First-principles data

r²SCAN gives indium-doped ZrO₂ in the polar Pca2_1 phase, In on 6.25% of cation sites with compensating V_O on 1.56% of O sites ((111) film biaxially strained by -2%, one Zr₃₀In₂O₆₃ SQS, P reversal in 32 f.u., lowest path found, path unconstrained) (remark: not checked against measurements) a ferroelectric switching energy barrier of 16.3 meV per formula unit.
GGA-PBEsol predicts that wurtzite GaN with 2.08% Li and 4.17% Si on the cation sublattice (stress-free, one Ga₄₅Si₂LiN₄₈ SQS, homogeneous ferroelectric reversal along the path through the layered-hexagonal nonpolar reference) (remark: not checked against measurements) has a ferroelectric switching energy barrier of 446.2 meV per formula unit, an energy of the polarization-reversed state with respect to the starting state, for a fixed dopant arrangement of -0.2 meV per formula unit and a spontaneous polarization Ps (half the switched charge along c) of 134.5 μC/cm2.
LDA predicts that Al–Ti co-doped polar o-phase Hf₀.₅Zr₀.₅O₂ (Pca2_1) with Al on 6.25% and Ti on 3.12% of cation sites, compensated by vacancies on 1.56% of O sites (zero stress, single Zr₁₅Hf₁₄Al₂TiO₆₃ SQS, homogeneous polarization switching via Pbcm, O ions crossing the cation planes) (remark: not checked against measurements) has a ferroelectric switching energy barrier of 132.6 meV per formula unit, an energy of the polarization-reversed state with respect to the starting state, for a fixed dopant arrangement of 10.0 meV per formula unit and a spontaneous polarization Ps (half the switched charge along c) of 73.2 μC/cm2.
HSE06 on r2SCAN+rVV10 geometries gives yttrium-doped Hf₀.₅Zr₀.₅O₂ in the polar Pca2_1 phase, Y on 12.5% of cation sites with compensating V_O on 3.12% of O sites (Hf₁₄Zr₁₄Y₄O₆₂ SQS (one configuration), (001) film strained biaxially by +2%, collective polarization reversal with role reversal of polar and spacer layers) (remark: not checked against measurements) a ferroelectric switching energy barrier of 32.3 meV per formula unit.
r²SCAN gives lanthanum-doped HfO₂ in the polar Pca2_1 phase, La on 6.25% of cation sites with compensating V_O on 1.56% of O sites ((111) film biaxially strained by -3%, one Hf₃₀La₂O₆₃ SQS, P reversal in 32 f.u., lowest path found, path unconstrained) (remark: not checked against measurements) a ferroelectric switching energy barrier of 26.1 meV per formula unit.
LDA gives Pca2₁ ZrO₂ with Ca on 6.25% and Ta on 12.5% of the cation sites (zero stress, single Zr₂₆Ta₄Ca₂O₆₄ SQS, homogeneous polarization switching via Pbcm, O ions crossing the cation planes) (remark: not checked against measurements) a ferroelectric switching energy barrier of 128.7 meV per formula unit, an energy of the polarization-reversed state with respect to the starting state, for a fixed dopant arrangement of 3.8 meV per formula unit and a spontaneous polarization Ps (half the switched charge along c) of 68.5 μC/cm2.
r2SCAN+rVV10 predicts that wurtzite ZnO with Ge on 4.17% of the cation sites and compensating vacancies on 4.17% of the cation sites (stress-free, one quasi-random Zn44Ge2O48 cell, lowest unconstrained path found for polarization reversal in 48 formula units) (remark: not checked against measurements) has a ferroelectric switching energy barrier of 42.1 meV per formula unit.
LDA predicts that barium-doped Hf₀.₅Zr₀.₅O₂ in the polar Pca2_1 phase, Ba on 3.12% of cation sites with compensating V_O on 1.56% of O sites ((001) film biaxially strained by 0%, one Zr₁₆Hf₁₅BaO₆₃ SQS, P reversal in 32 f.u., lowest path found, path unconstrained) (remark: not checked against measurements; the path passes a structure below both polar states) has a ferroelectric switching energy barrier of 28.4 meV per formula unit.